Q: What does MACE-MPA-0 (machine-learned potential) give for CrMoN2 [P-3m1]?
A: The shear modulus (Hill average) is 191.5 GPa, the Young's modulus (Hill average) is 497.1 GPa, the elastic constant C11 is 628.0 GPa, the elastic constant C12 is 268.3 GPa, the elastic constant C13 is 291.6 GPa and the elastic constant C33 is 755.2 GPa.

Task: estimate the MACE-MPA-0 (machine-learned potential) result for AsNbPTa [Pmn21] (2/2 superlattice).
Answer: shear modulus (Hill average) 113.1 GPa and Young's modulus (Hill average) 286.4 GPa

Q: What does PET-MAD-S 1.6 (machine-learned potential) give for Cd3HgS2Te2 [P3m1]?
A: The shear modulus (Hill average) is 11.19 GPa, the Young's modulus (Hill average) is 31.07 GPa, the elastic constant C11 is 64.02 GPa, the elastic constant C12 is 38.38 GPa, the elastic constant C13 is 33.41 GPa and the elastic constant C33 is 77.35 GPa.

Task: estimate the DFT (PBEsol) result for AlAs.
Answer: shear modulus (Hill average) 38.69 GPa, Young's modulus (Hill average) 97.72 GPa, elastic constant C11 104.0 GPa, elastic constant C12 51.00 GPa, elastic constant C44 49.89 GPa and Poisson's ratio (Hill average) 0.263
In experiments on AlAs (F-43m), the shear modulus is 44 GPa, the Young's modulus is 116 GPa, the C11 is 120.2 GPa, the C12 is 57.5 GPa (zincblende), the C44 is 57 GPa (zincblende, 298 K) and the Poisson's ratio is 0.27.

Task: estimate the MACE-MPA-0 (machine-learned potential) result for As4BaCd4Sr [P-3m1] (1/1 superlattice).
Answer: shear modulus (Hill average) 24.96 GPa, Young's modulus (Hill average) 64.02 GPa, elastic constant C11 91.91 GPa, elastic constant C12 34.48 GPa, elastic constant C13 30.23 GPa and elastic constant C33 72.22 GPa

Task: estimate the MACE-MPA-0 (machine-learned potential) result for Ca4AsPO [P4/mmm] (2 + 2 superlattice).
Answer: shear modulus (Hill average) 38.23 GPa, Young's modulus (Hill average) 93.90 GPa, Poisson's ratio (Hill average) 0.228, longitudinal speed of sound in a polycrystal 6.074 km/s, transverse speed of sound in a polycrystal 3.605 km/s and elastic Debye temperature 419.4 K

Task: estimate the EAM (force field) result for CoNiCu2 [P2/c] (2 + 2 superlattice).
Answer: shear modulus (Hill average) 60.03 GPa and Young's modulus (Hill average) 157.7 GPa

Q: What does AM05 give for CuAu-ordered GaInSb2 [P-4m2] (1/1 superlattice) (remark: doubtful)?
A: The shear modulus (Hill average) is 23.13 GPa, the Young's modulus (Hill average) is 59.09 GPa, the Poisson's ratio (Hill average) is 0.277, the Vickers hardness (empirical estimate) is 3.493 GPa, the longitudinal speed of sound in a polycrystal is 3.693 km/s and the transverse speed of sound in a polycrystal is 2.051 km/s.

Q: What does PET-OMAD-S (machine-learned potential) give for GeK2Sb2Sn [P3m1] (1/1 superlattice)?
A: The shear modulus (Hill average) is 13.55 GPa, the Young's modulus (Hill average) is 34.03 GPa, the highest zone-centre vibration of the computed cell is 200.3 cm⁻¹, the Poisson's ratio (Hill average) is 0.256, the longitudinal speed of sound in a polycrystal is 3.118 km/s and the transverse speed of sound in a polycrystal is 1.786 km/s.

Task: estimate the PET-MAD-S 1.6 (machine-learned potential) result for CdMgS2Se2Zn2 [P-42m] (2/2 superlattice).
Answer: shear modulus (Hill average) 23.91 GPa, Young's modulus (Hill average) 63.35 GPa, elastic constant C11 78.40 GPa, elastic constant C12 49.76 GPa, elastic constant C13 50.89 GPa and elastic constant C33 82.54 GPa

Q: What does SevenNet-l3i5 (machine-learned potential) give for Ga2AlInO6 [Pm] (2 + 2 superlattice)?
A: The shear modulus (Hill average) is 52.06 GPa, the Young's modulus (Hill average) is 139.2 GPa, the Poisson's ratio (Hill average) is 0.337, the longitudinal speed of sound in a polycrystal is 6.229 km/s, the transverse speed of sound in a polycrystal is 3.089 km/s and the elastic Debye temperature is 457.5 K.

Q: What does SevenNet-l3i5+D3(BJ) (machine-learned potential) give for O4ScTa [Cmmm]?
A: The shear modulus (Hill average) is 87.40 GPa, the Young's modulus (Hill average) is 229.3 GPa and the highest zone-centre vibration of the computed cell is 804.3 cm⁻¹.

Task: estimate the PET-MAD-S 1.6+D3(BJ) (machine-learned potential) result for CdMg3S2Se2 [Pm] (2/2 superlattice).
Answer: shear modulus (Hill average) 17.61 GPa, Young's modulus (Hill average) 47.71 GPa, Poisson's ratio (Hill average) 0.354, longitudinal speed of sound in a polycrystal 4.773 km/s, transverse speed of sound in a polycrystal 2.267 km/s and elastic Debye temperature 260.8 K

Q: What does PET-OMat-S (machine-learned potential) give for GeHf2S2Si [P-4m2]?
A: The shear modulus (Hill average) is 84.29 GPa, the Young's modulus (Hill average) is 207.5 GPa, the elastic constant C11 is 241.4 GPa, the elastic constant C12 is 74.04 GPa, the elastic constant C13 is 76.44 GPa and the elastic constant C33 is 220.5 GPa.

Q: What does PET-OMat-S (machine-learned potential) give for AsRhY [I41md]?
A: The shear modulus (Hill average) is 26.68 GPa, the Young's modulus (Hill average) is 74.14 GPa, the elastic constant C11 is 123.6 GPa, the elastic constant C12 is 90.66 GPa, the elastic constant C13 is 111.8 GPa and the elastic constant C33 is 172.9 GPa.

Q: What does DFT (PBEsol) give for C2FeMnO6 [R32] (2/2 superlattice) (remark: not the ground state)?
A: The shear modulus (Hill average) is 40.70 GPa, the Young's modulus (Hill average) is 109.5 GPa, the largest spin moment on one atom is 4.153 μB, the Poisson's ratio (Hill average) is 0.345, the longitudinal speed of sound in a polycrystal is 6.612 km/s and the transverse speed of sound in a polycrystal is 3.217 km/s.